Computed values

CaTa₂O₆ (calcium metatantalate) [R3] by r²SCAN -> total magnetic moment per atom 0.00 μB/atom
Rb₂Ba₃Mo₃Re₂O₂₀ [I4₁/a] by r²SCAN -> volume per atom 17.4 Å^3/atom
Sr3SbBr3 [I4132], (100) surface by r²SCAN -> γ_surf 0.26 J/m^2
AgMo₃O₁₀ [P2/c] by r2SCAN+U -> total magnetic moment per atom 0.00 μB/atom
LiRhSi₂O₆ [C2/c] by r²SCAN -> volume per atom 10.4 Å^3/atom
Y7H2O7F5 [C2/m] by r²SCAN -> calculated energy band gap 3.80 eV
NaNbS₆ [Cc], (110) surface by r2SCAN+rVV10 -> γ_surf 0.22 J/m^2
double perovskite La₂MgGeO₆, (112̄0) surface, against: GaAs by HSE06, as a correction to r2SCAN -> HSE06 ionisation potential (IP) 7.38 eV, EA (HSE06) 1.27 eV
YAgTe₂ [P4̄2₁m], (102) surface by r²SCAN -> γ_surf 0.43 J/m^2
Ni₃₇B₃₆ [C2] by r²SCAN -> mass density 7.25 g/cc, atomisation energy per atom 5.59 eV/atom, DOS(E_F) 0.307 per eV per atom
(NH₄)₃CsSn₄F₁₂ [P1] by HSE06 -> calculated lowest direct bandgap 4.35 eV, calculated SOC-corrected band gap 4.32 eV
Ag₁₄Te [P4/nmm] by r2SCAN+rVV10 -> mass density 10.18 g/cc, energy relative to competing phases 8 meV atom⁻¹, atomisation energy per atom 3.13 eV/atom, DOS(E_F) 0.28 per eV per atom
La₂BeO₄ [I4/mmm] by r²SCAN -> volume per atom 12.2 Å^3/atom
NaBaB5O9 [P21/c] by r²SCAN -> bulk modulus K 36 GPa
TlAgZn₁₄S₁₆ [Imm2] by r2SCANh -> calculated energy band gap 1.59 eV
MgIn₂Se₂S₂ [Imma] by r2SCAN+rVV10 -> mass density 4.77 g/cc, energy relative to competing phases 20 meV atom⁻¹, atomisation energy per atom 3.63 eV/atom